DFT results

At the DFT (r2SCAN) level, Sc2GaN3 (space group P-3m1) shows a hole effective mass (harmonic mean over directions) of 0.684 m₀. At the DFT (PBEsol) level, Al₃AgCo (space group #156) shows a D_calc of 5.444 g cm⁻³, an average nearest-neighbor distance of 2.472 Å, a unit-cell edge length a of 4.137 Å, a lattice constant c of 5.097 Å and a mean distance between the silver site and the 11 closest atoms of 2.690 Å. At the DFT (PBEsol) level, BAlP2 (space group P-4m2) shows a hole effective mass (harmonic mean over directions) of 0.313 m₀, an isotropic shear modulus μ (Hill approximation) of 74.47 GPa, a VRH Young's modulus of 183.9 GPa, a stiffness matrix element C11 of 223.8 GPa and a stiffness matrix element C12 of 32.45 GPa. According to DFT (PBEsol), antifluorite dicalcium silicide has a D_calc of 2.017 g cm⁻³, an average nearest-neighbor distance of 3.070 Å, a unit-cell edge length a of 7.090 Å and a mean distance between the calcium site and the 4 closest atoms of 3.070 Å. Experiment gives Ca2Si (PbCl2 type, Pnma) a density of 2.17 g/cm³. At the DFT (PBEsol) level, Ni2Ga3 (space group P-3m1) (+1% biaxial strain in the (0001) plane) shows a relative change in the (0001) interplanar spacing of -0.513 %. At the PET-OMat-S (machine-learned potential) level, hcp yttrium (biaxially strained by +1.5% in the (0001) plane) (remark: without LO-TO splitting) shows a highest-frequency Γ mode without LO–TO splitting of 150 cm-1. At the DFT (PBEsol) level, antifluorite dipotassium monoxide shows a B_0 of 31 GPa. According to DFT (PBEsol), rocksalt calcium monosulfide (space group #225) (biaxially strained by +0.8% in the (001) plane) has an isotropic shear modulus μ (Hill approximation) of 40.88 GPa, a VRH Young's modulus of 99.43 GPa, an E_strain of 1.312 meV per atom, an avg. in-plane stress (+ = tension) of 1.171 GPa and a Poisson's ratio from the Hill-averaged bulk and shear moduli of 0.216. At the PET-OMAD-S (machine-learned potential) level, CsCl-type HgLu shows an isotropic shear modulus μ (Hill approximation) of 28.50 GPa, a VRH Young's modulus of 75.93 GPa, a stiffness matrix element C11 of 100.6 GPa, a stiffness matrix element C12 of 62.77 GPa, a stiffness matrix element C44 of 37.54 GPa and a Poisson's ratio from the Hill-averaged bulk and shear moduli of 0.332. According to LDA+SOC, AuCu3-type Pd₃La has a calculated band-gap energy of 0.00 eV. Measurements on it find a band gap of 0 eV (a metal, no gap). At the DFT (PBEsol) level, Cd2BeSe3 (space group I-4m2) shows a hole effective mass (harmonic mean over directions) of 0.230 m₀, an isotropic shear modulus μ (Hill approximation) of 20.83 GPa, a VRH Young's modulus of 55.94 GPa, a stiffness matrix element C11 of 89.71 GPa and a stiffness matrix element C12 of 32.19 GPa. According to vdW-DF-cx, CsCl-type AuMg (uniaxial strain ε = -1.6% along [001]) has an in-plane ρλ product of 8.738 10⁻¹⁶ Ω m², a ρλ along the c-axis of 8.769 10⁻¹⁶ Ω m², an E_strain of -0.657 meV per atom and a stress along the uniaxial loading direction (positive for tension) of 0.002 GPa. At the DFT (r2SCAN) level, Mo3NbN4 (space group P4/mmm) shows a D_calc of 8.837 g cm⁻³, an average nearest-neighbor distance of 2.156 Å, a unit-cell edge length a of 3.076 Å, a lattice constant c of 8.674 Å and a mean distance between the molybdenum site and the 6 closest atoms of 2.170 Å. According to DFT (PBEsol), zincblende copper monoiodide has a unit-cell edge length a of 5.943 Å, a D_calc of 6.027 g cm⁻³, an average nearest-neighbor distance of 2.573 Å and an average distance from Cu to its 4 nearest neighbors of 2.573 Å. Measurements on it find a = 6.054 Å (zincblende) and a density of 5.68 g/cm³ (marshite, measured specific gravity). At the DFT (PBEsol) level, zinc monoselenide (space group #194) shows an isotropic shear modulus μ (Hill approximation) of 11.77 GPa, a VRH Young's modulus of 33.71 GPa, an energy relative to wurtzite of 267.2 meV per atom and a Poisson's ratio from the Hill-averaged bulk and shear moduli of 0.433. Experiment gives ZnSe (F-43m) a shear modulus of 29.1 GPa and a Young's modulus of 71 GPa (Kodak Irtran 4). Experiment gives ZnSe (zinc blende, F-43m) a Poisson's ratio of 0.28. According to PET-MAD-S 1.6 (machine-learned potential), AlIn₂NAs₂ (space group #119) has a wavenumber of the lowest-lying optical phonon at the Brillouin zone centre (negative if imaginary) of 68.99 cm-1.